1T-MnSe2 by r2SCAN+rVV10 -> slope of ln(magnetic moment) vs. ln(volume) 0.07
HfPdAu2 (Pmmn), 197Au Mössbauer spectrum by DFT (r2SCAN) -> nuclear quadrupole splitting of Au -0.61 mm/s, electric field gradient (EFG) Vzz at gold nuclei -5.18 ×10²¹ V/m², quadrupole asymmetry parameter for gold 0.87
Hf4NiIr intermetallic (I422) by DFT (r2SCAN) -> electric field gradient (EFG) Vzz at hafnium nuclei -19.7 ×10²¹ V/m², Hf quadrupolar coupling constant CQ (absolute value) 1605 MHz, max. NQR freq. (Hf) 309 MHz, electric field gradient (EFG) Vzz at iridium nuclei -11.8 ×10²¹ V/m²
hexagonal close-packed Pt by DFT (r2SCAN) -> electric field gradient (EFG) Vzz at platinum nuclei -4.92 ×10²¹ V/m², quadrupole asymmetry parameter for platinum 0.00
lithium iridium oxide (Li6Ir2O7) (P-1), 193Ir Mössbauer spectrum by DFT (r2SCAN) -> nuclear quadrupole splitting of Ir -4.24 mm/s, electric field gradient (EFG) Vzz at iridium nuclei -26.4 ×10²¹ V/m², quadrupole asymmetry parameter for iridium 0.51
Sb2Se3 (P2_1/m), holes by HSE06+SOC -> maximum S²σ/τ at 300 K 6.0 ×10¹⁰ W/(m K² s), maximum S²σ/τ at 600 K 14 ×10¹⁰ W/(m K² s), maximum S²σ/τ at 900 K 24 ×10¹⁰ W/(m K² s)
lanthanum rhodium gold oxide (La3RhAuO) (P2_1/m) by DFT (r2SCAN) -> electric field gradient (EFG) Vzz at gold nuclei 12.5 ×10²¹ V/m², quadrupole asymmetry parameter for gold 0.36, Au quadrupolar coupling constant CQ (absolute value) 165 MHz, max. NQR freq. (Au) 84.1 MHz
AgIn2AsS2 (I-4m2) by GW (G0W0@HSE06) -> calculated bandgap 1.15 eV
MgCoMn3O8 (Cm) by r2SCAN+U -> electron DOS mass mde 0.92 m_e, effective density of states at the conduction band edge at 300 K 2.2e+19 cm⁻³, gap to the next-higher conduction band in the same spin channel 0.09 eV, exchange splitting between the conduction band minima of the two spin channels 0.74 eV, mh* 1.7 m_e, m*_DOS,h 2.1 m_e
VAu2 intermetallic (Immm) by DFT (r2SCAN) -> electric field gradient (EFG) Vzz at gold nuclei -14.7 ×10²¹ V/m², quadrupole asymmetry parameter for gold 0.16
BaAl(BO3)F2 (P-62c), La on Ba's site by r2SCAN with HSE06 band edges (remark: further charges may be stable) -> zero-phonon line energy E_ZPL for capture of a hole by the defect with charge -1 7.08 eV, Franck–Condon shift for hole capture at charge -1 1.70 eV, mean energy of the phonons coupled to hole capture by a centre of charge -1 82 meV, classical barrier for nonradiative hole capture in charge state -1 4.25 eV, PL peak position for radiative hole capture by the -1 charge state 5.38 eV, spectral width of the emission at T = 300 K (h⁺ capture, initial q = -1) 0.92 eV
C12H18MoS6 (P-1) by r2SCAN+rVV10 shifted to the HSE06 gap -> coefficient of direct absorption for 589 nm light 32 per μm
Co5Ni6Ir (Immm), 193Ir Mössbauer spectrum by DFT (r2SCAN) -> nuclear quadrupole splitting of Ir -0.79 mm/s, electric field gradient (EFG) Vzz at iridium nuclei -5.05 ×10²¹ V/m², quadrupole asymmetry parameter for iridium 0.29
NiAu2 intermetallic (I4/mmm), 197Au Mössbauer spectrum by DFT (r2SCAN) -> nuclear quadrupole splitting of Au 0.28 mm/s, electric field gradient (EFG) Vzz at gold nuclei 2.66 ×10²¹ V/m², quadrupole asymmetry parameter for gold 0.16
Y5Rh4Ir intermetallic (P4/mmm), 193Ir Mössbauer spectrum by DFT (r2SCAN) -> nuclear quadrupole splitting of Ir -0.16 mm/s
glassy Ge39Te40Se21 by r2SCAN with HSE06's shift (remark: a learned potential made the glass; this method failed a lab check: Tauc gap, between like materials) -> calculated Tauc gap energy ET 0.614 eV